DFT-r2SCAN predicts that Ag2Mg5 (Ibam, No. 72) has an elastic modulus c44 of 2.8 GPa, an elastic modulus c55 of 17.6 GPa and an elastic modulus c66 of 36.8 GPa.

DFT-r2SCAN predicts that Sc2Pd3Si2 (Pbam) has a density of states at the Fermi energy of 0.30 per eV per atom.

r2SCAN+rVV10 gives HgI6Sb2 (P-31m, No. 162) an occupied I 5p band centre relative to the VBM of -2.95 eV.

DFT-r2SCAN predicts that AgBaInSn2 (I-4m2, No. 119) has a λ_dip (reflectance) of 490 nm and a R_min at the reflectivity dip of 54 %.

DFT-r2SCAN gives Cu6ZnGa (P-6m2) a volume of 12.0 Å^3/atom.

DFT-r2SCAN gives AlSi2Y6 (Immm, No. 71) a ρλ product along the least favorable axis of 55.1 ×10⁻¹⁶ Ω m² and a charge-current spin polarization Pj of -3 %.

r2SCAN+rVV10 gives BiSbSnZn (R3m, No. 160) a calculated E_gap with SO coupling of 0.00 eV.

DFT-r2SCAN gives F6GdRb2 (P-62m, No. 189) a volume of 16.8 Å^3/atom.

DFT-r2SCAN gives Ag2FPd (P-6m2, No. 187) a distance between the nearest silver and fluorine atoms of 2.46 Å and a distance between the nearest palladium and silver atoms of 2.81 Å.

DFT-r2SCAN predicts that ClPtSe (P4_2/mmc, No. 131) has a hyperbolic window width of 2.56 eV and a mean imaginary part of the interband dielectric function from 800 to 2500 nm of 0.65.

DFT-r2SCAN predicts that AuFe4V (F-43m, No. 216) has a volume of 13.2 Å^3/atom.

r2SCAN+rVV10 gives C6H6Cl2FeN2S2 (C2/c, No. 15) a net magnetization of 0.00 Bohr magnetons per atom.

DFT-HSE06 gives C12H22BN (P21) a calculated band gap of 7.70 eV.

DFT-r2SCAN gives Fe2Si2Tm (I4/mmm, No. 139) a mean atoms-in-molecules (AIM) charge on Tm of 1.61 e, a mean atoms-in-molecules (AIM) charge on Fe of 0.04 e and a mean atoms-in-molecules (AIM) charge on Si of -0.84 e.

DFT-r2SCAN predicts that B5NaO9Pb (P2_1/c, No. 14) has an elastic modulus c44 of 18.5 GPa, an elastic modulus c55 of 30.8 GPa, an elastic modulus c66 of 33.5 GPa, an elastic modulus c15 of 15.7 GPa, an elastic modulus c25 of 0.0 GPa and an elastic modulus c35 of -10.4 GPa.

DFT-r2SCAN gives Cu2Fe5Ni5 (C2/m, No. 12) a volume magnetization μ0M of 1.55 T and a Fermi-level spin polarization of -54 %.